Calculated properties

1. Ca5Se4S in Immm, at 300 kelvin: r²SCAN+rVV10 lattice thermal conductivity κL in the a direction 12 W/(m·K), κph ∥ b 13 W/(m·K), phonon thermal conductivity parallel to c 8.9 W/(m·K)